First-principles data

Within r2SCAN+SOC, TlN2H6Br [C2/c, no. 15] is found to have a valence spin splitting of 0.00 meV, a valence spin splitting coefficient α of 0.00 eV Å, a conduction spin splitting of 0.00 meV and a conduction spin splitting coefficient α of 0.00 eV Å.
Sc3RuIr2Ge3 [Amm2] was studied in DFT-r2SCAN, where its states at Fermi level with spin-orbit coupling equals 0.35 per eV per atom.
Within DFT-r2SCAN, ZnAgCa [C2/m, no. 12] is found to have an electrons per atom (filled shells, Ag 4d) of 9.9, a band centre from the Fermi level (filled shells, Ag 4d) of -5.10 eV, an electrons per atom (filled shells, Zn 3d) of 10 and a band centre from the Fermi level (filled shells, Zn 3d) of -7.44 eV.
Within DFT-r2SCAN, Sn2PtPdSr [I-4m2, no. 119] is found to have a wavelength (dip in reflectance) of 470 nm and a reflectance (dip in reflectance) of 32 %.
Within DFT-r2SCAN, TlSbO4 [Cmmm] is found to have an electron mass (along c) of 0.14 m_e, an electron mass (along a) of 0.16 m_e and an electron mass (along b) of 0.22 m_e.
Within DFT-r2SCAN, Zn2Cu3Pt3 [Pmmm, no. 47] (remark: metallic, and in good metals electrons carry most of the heat) is found to have a bulk over shear modulus of 2.86, a longitudinal sound speed of 4.46 km/s, a transverse sound speed of 2.18 km/s, a mean sound speed of 2.45 km/s, a Debye temperature of 307 K and a minimum lattice thermal conductivity of 0.87 W/(m K).
Within r2SCAN+U, Ca2NiSbO6 [P-1] is found to have a nearest neighbours (Ni–O) of 1.91 Å, a nearest neighbours (Sb–O) of 1.96 Å and a nearest neighbours (Ca–O) of 2.32 Å.
Within DFT-HSE06, C17H15N5O2 [P1] is found to have a calculated least direct gap of 2.89 eV and a calculated band gap with spin-orbit coupling of 2.84 eV.
ZnMg2BaSi [I4mm, no. 107] was studied in DFT-r2SCAN, where its bulk modulus equals 45 GPa.
Within DFT-r2SCAN, Co2CeSi2 [I4/mmm, no. 139] is found to have a field gradient Vzz (Co) of -2.23 ×10²¹ V/m², a field gradient's asymmetry (Co) of 0.00, a quadrupole coupling size (Co) of 22.6 MHz, a highest NQR line (Co) of 4.85 MHz, a field gradient Vzz (Si) of 2.92 ×10²¹ V/m² and a field gradient's asymmetry (Si) of 0.00.
molybdenum ditelluride [Pmn21, no. 31] was studied in r2SCAN+rVV10, where its interband ε2 (0.5 eV) equals 14, its interband ε2 (0.75 eV) equals 11, its interband ε2 (1 eV) equals 11, its interband ε2 (1.25 eV) equals 10, its interband ε2 (1.5 eV) equals 9.2 and its interband ε2 (2 eV) equals 10.
Within DFT-r2SCAN, HfTi3N2 [P-3m1] is found to have a states at the Fermi level of 0.89 per eV per atom.
Within DFT-r2SCAN, Sn5GaAu4 [Immm, no. 71] is found to have an elastic constant (C44) of 14.2 GPa, an elastic constant (C55) of 7.1 GPa and an elastic constant (C66) of 16.8 GPa.
Within DFT-HSE06, lead(II) telluride [P63/mmc, no. 194] is found to have a calculated least direct gap of 0.82 eV and a calculated band gap with spin-orbit coupling of 0.00 eV. Experimentally, PbTe (Fm-3m) has a band gap of 0.31 eV (direct). Experimentally, PbTe (rocksalt, Fm-3m) has a smallest direct gap of 0.32 eV (300 K).
Within DFT-r2SCAN, ZrSc3 [Pmmn, no. 59] is found to have a nearest neighbours (Sc–Zr) of 3.19 Å and a nearest neighbours (Sc–Sc) of 3.21 Å.
The Mössbauer signal from 99Ru nuclei in AlRuCoCr [F-43m, no. 216] was studied in DFT-r2SCAN, where its isomer shift against Ru metal (Ru) equals -0.07 mm/s, its quadrupole coupling (Ru) equals -0.06 mm/s, its field gradient Vzz (Ru) equals -0.81 ×10²¹ V/m² and its field gradient's asymmetry (Ru) equals 0.00.